First-principles data

MACE-MPA-0 (machine-learned potential) run on RuNiCu (space group I4mm) finished: elastic constant C44 = 114.8 GPa, Poisson's ratio νH in the Hill approximation = 0.314, aggregate compressional wave velocity VP = 5.477 km/s, speed of sound (shear waves, polycrystal) = 2.850 km/s, ΘD (elastic) = 411.6 K
PBEsol run on Co9 Ta1 Ti1 W1 (space group P3m1, No. 156), +2.4% uniaxial strain along [0001] finished: mean density of states in a window of roughly ±0.4 eV centred on EF = 1.104 states/eV per atom, total energy per atom referenced to zero strain = 9.069 meV atom⁻¹, uniaxial stress (tension positive) = 10.80 GPa
r2SCAN run on beta-potassium carbonate finished: density = 2.468 g/cm^3, average distance from each atom to its closest neighbor = 1.770 Å, lattice parameter a = 5.593 Å, cell length b = 10.03 Å, c lattice constant = 6.751 Å, ∠(a, c) of the conventional cell = 100.8 ° [measured: K2CO3 (monoclinic, P21/c): density = 2.43 g/cm³ (given as specific gravity)]
PBEsol run on In3GaO6 (space group R-3), R-3 order with 12% unlike pairs finished: ΔHf = -1.71 eV/atom